First-principles data

| formula | space group | theory | net magnetic moment [μB per atom] |
|---|---|---|---|
| SrMn₃O₆ | C2/m | r2SCAN meta-GGA | 1.1 |